Compound  System  Theory  min. optical phonon freq. at Γ (imag. as negative) [1/cm]
BAs  sheet  PBEsol+D3(BJ)  191.6